According to learned potential, on a structure that it relaxed and DFT didn't, the (100) surface of NiGeTe (space group P2_1/c) has a hydrogen adatom adsorption energy E_ad predicted by an ML potential on its own relaxed structure of 0.04 eV, a MLIP adsorption energy of CO (MLIP-relaxed structure) of -0.60 eV and an adsorption energy difference E_ads(H) − E_ads(CO) from MLIP relaxations of 0.64 eV.
According to learned potential, on a structure that it relaxed and DFT didn't, the (100) surface of LaRh2P2 (space group P4/nmm) has a hydrogen adatom adsorption energy E_ad predicted by an ML potential on its own relaxed structure of -0.41 eV, a MLIP adsorption energy of CH3 (MLIP-relaxed structure) of 0.35 eV and an adsorption energy difference E_ads(H) − E_ads(CH3) from MLIP relaxations of -0.76 eV.